DFT results

Gd$_2$MgZrO$_6$ [R3] was studied in HSE06, where its low-frequency dielectric constant equals 16.9.
Within r2SCAN+rVV10, Th$_7$Sc$_3$Pt$_7$Au$_3$Pb$_7$Sn$_3$ [R3m] is found to have a ρ of 11.99 g/cc, an energy relative to competing phases of 36 meV/atom and an atomisation energy per atom of 5.71 eV per atom.